GaAl6BN8 (F-43m) (at 4.5 GPa) was studied in PET-MAD-S 1.6 (machine-learned potential), where its V/N equals 9.8 Å³ per atom.